| compound | space group | method | elastic tensor component C33 [GPa] | elastic tensor component C44 [GPa] | Poisson's ratio (Voigt–Reuss–Hill average) | longitudinal sound speed in the polycrystalline material [km/s] | speed of sound (shear waves, polycrystal) [km/s] | elastic-constant Debye temperature T_D [K] |
|---|---|---|---|---|---|---|---|---|
| Ca1 Ir1 Sn1 | P4/nmm, no. 129 | DFT (PBEsol) | 108.2 | 21.30 | 0.283 | 3.748 | 2.062 | 242.3 |
| Ca4SSe3 | P4/mmm | DFT (PBEsol) | 122.9 | 28.44 | 0.226 | 5.318 | 3.164 | 358.4 |
| CsMgSbCl6 | P312 | DFT (PBEsol) | 16.90 | 6.14 | 0.347 | 2.890 | 1.398 | 145.4 |
| La2CaSnO6 | R-3 | DFT (PBEsol) | 153.7 | 45.04 | 0.279 | 5.340 | 2.959 | 403.4 |